PET-OMat-S (machine-learned potential) predicts that AlNb2Mo (Fm-3m) has an energy relative to the Immm structure of 52.31 meV/atom.
optPBE-vdW predicts that Cu$_{4}$Al$_{3}$ (#12) (remark: doubtful: it includes the strain energy of another functional's geometry) has an energy relative to the Immm structure of 14.89 meV/atom.
DFT (LDA) predicts that Ti$_{3}$Ru (#225) (remark: doubtful) has an energy relative to the Immm structure of 109.0 meV/atom.
TM predicts that Cu$_{3}$ZnAl$_{2}$ (#123) (remark: doubtful: it includes the strain energy of another functional's geometry) has an energy relative to the Immm structure of 5.92 meV/atom.